DFT results

formula & symmetry & case & method & remark & result \\
\hline
isolated Al adatom at an Co-alloyed B-type step edge on Al(111) (Co in alternate edge sites) & - & - & PBEsol & the adatom is metastable, as it's lower once it enters or rearranges the surface; the adatom is partly embedded, or the surface buckles under it; the clean slab's structure differs between functionals; the added element's arrangement is assumed & distance to the closest Co atom at the foot of the step 2.30 Å; Bader charge at the foot of the step 0.56 e; absolute Hirshfeld spin moment at the foot of the step 0.00 μ_B \\
wurtzite GaN & P6₃mc, No. 186 & As at the N position next to Be at the Ga position, charge +1 & r²SCAN & - & average Bader charge of 3 N atoms 4.2 Å from the defect center -1.60 e; QTAIM charge of a single N atom 4.4 Å away from the defect centre -1.58 e; QTAIM charge of a single N atom 5.2 Å away from the defect centre -1.59 e \\
Ge(110) with H termination away from the reaction site & - & reaction Si(SiH3)4(g) → Si(SiH3)3* + SiH3* (dissociative adsorption) at two bonded surface atoms (bare Ge and bare Ge), 1.36 nm² cell & HSE06-D3(BJ)//r²SCAN+rVV10 & r2SCAN+rVV10 missed its lab check on barriers & energy barrier measured from the adsorbed state 0.98 eV; TS energy vs. separated reactants 0.13 eV; reverse barrier height Eb,rev 2.34 eV; Ea,overall (largest energy increase from any state to a later one) 0.98 eV \\
Mo(CH₂CHCH₂)₄ on O-precovered Mo(110) (11.4 O/nm²) & - & 1.75 nm² cell & optB88-vdW//rev-vdW-DF2 & the same calculation in rev-vdW-DF2 missed its lab check on clean surfaces; the layer has a lower arrangement that the search missed; it binds differently on the clean surface & ΔE_ads relative to the clean surface (positive = weaker adsorption) 0.93 eV \\
face-centered cubic Au & - & V_{Au}-mediated Re_{Au} diffusion, path: the lowest for long-range travel & r²SCAN & the same calculation in PBEsol missed its lab check & migration volume (positive if pressure raises the barrier) 4.9 Å³; lowest slope of migration energy vs. tensile biaxial strain in the (111) plane among hop orientations -31 meV/%; strain derivative of the migration barrier for biaxial strain in the (111) plane (tensile positive), maximum over orientations -20 meV/%; lowest (signed) strain coefficient of the migration energy among orientations, under uniaxial tension along [100] -67 meV/%; largest (most positive) strain coefficient of the migration energy among orientations, under uniaxial tension along [100] 29 meV/% \\
(101) face of α-cristobalite (SiO₂) bearing 4.9 single silanols (≡Si–OH) per square nanometre & - & reaction Sn-O-H* + TiCl4 → Sn-O-TiCl3* + HCl (next cycle's ligand exchange; following O-H* + SnCl4 → O-SnCl3* + HCl and then O-SnCl3* + H2O → O-SnCl2(OH)* + HCl and then O-SnCl2(OH)* + H2O → O-SnCl(OH)2* + HCl and then O-SnCl(OH)2* + H2O → O-Sn(OH)3* + HCl; the grafted Sn is bonded to one O and one OH of the surface), 1.63 nm² cell & r²SCAN+rVV10 & the starting surface has a lower form & ΔZPE (adsorbed reactants → transition state) -0.07 eV; zero-point energy correction to the transition-state energy relative to the separated reactants -0.02 eV; zero-point energy correction to the adsorption energy before reaction 0.05 eV; ΔE_ZPE of reaction, separated products minus separated reactants -0.10 eV \\
3C-SiC & F-43m & Sn on C's site, charge +3, 3 unpaired electrons, no free-carrier scattering & PBEsol (partly with r²SCAN force constants) + T-matrix and Boltzmann transport & the same calculation in r2SCAN missed its lab check on dopants that give free carriers; the defect's scattering is probably a little low; leaves out scattering by the defect's spin or reorientation; may not be converged in the phonon mesh; rough, as it's largely extrapolated to long waves; from a small supercell, whose images affect the defect strongly & κL at 300 K with 1 × 10²¹ defects/cm³ 46.0 W/(m·K) \\
diamond cubic Si & Fd-3m, No. 227 & substitutional Bi impurity next to interstitial C, net spin 0 μB at charge +1 and 1 μB at charge 0, in a metastable form at charge 0 & r²SCAN & such barriers missed their lab check, and real ones can be far lower & hole capture barrier from Marcus theory (initial charge state 0) 0.15 eV \\
SiO2 on Si(001) under 1.5% biaxial compression & - & O atom (bonded to 2 Si at 1.63 to 1.72 Å with an angle of 135°; 2.9 Å from the defect's centre; 0.5 Å into the Si from the interface) at a Si vacancy (charge -2; 2.1 Å into the Si from the interface) in a stack & r²SCAN ΔSCF on HSE06 geometries & atoms' shifts narrowly missed their lab check; one small model of the interface; includes this model's interface dipole & O 1s BE shift (reference: mean peak position inside the amorphous SiO₂, defect absent) -2.89 eV \\
Si₀.₅Ge₀.₅(100)-(2×1) with the dangling bond of every dimer atom saturated by one H & - & N atom (in C6H18AlN3; bonded to 2 C and Al, and to Si of the surface) of reacted Al(NMe2)3 (inserted into a surface Ge-Si bond), coverage 0.82 per nm² & HSE06 ΔSCF on r²SCAN+rVV10 geometries & its lab check passed, but had no case like this; one random arrangement of the alloy; other products may be lower & N 1s binding energy (referenced to the vacuum level of the adsorbate-free surface, calibrated to one measured line) 404.47 eV \\
non-crystalline In–Ga–Zn oxide with [In]:[Ga]:[Zn] = 1:4:1 & - & O atom (bonded to 2 Ga and 1 Zn at 1.86 to 1.92 Å), defect-free, quenched sample 4 & r²SCAN & such values missed their lab check; a learned potential made the glass & ¹⁷O quadrupole coupling constant (C_Q) 5.38 MHz; EFG asymmetry parameter η 0.63 \\
zinc-blende GaP & F-43m & Rh on Ga's site, net spin 3 μB at charge -1 and 2 μB at charge -2 & HSE06 & from an extrapolated curve; such barriers missed their lab check, and real ones can be far lower & ΔEb for electron capture, q = -1 (classical, from potential energy curves along the configuration coordinate) 0.10 eV \\